DFT results

Calculations on cubic antiperovskite Sr3SiO with DFT (r2SCAN) yield a formation energy of -1.49 eV/atom.

With DFT (r2SCAN), we obtain for rhombohedral AuVS2 (gold vanadium sulfide) in R-3m, No. 166 (at p = 15 GPa) a change in volume of -11.63 %.

With MACE-MPA-0 (machine-learned potential), we obtain for cubic LiTiRhSn intermetallic in F-43m, No. 216 (lattice fixed to that of LiZrRhSn) a longitudinal speed of sound in a polycrystal of 4.373 km/s, a transverse speed of sound in a polycrystal of 2.252 km/s and an elastic Debye temperature of 293.5 K.

With DFT (r2SCAN), we obtain for cubic GaTl3Ni4Mn4Nb4 in P-43m, No. 215 (remark: not the ground state; doubtful; without LO-TO splitting) a highest zone-center phonon of 218 cm-1.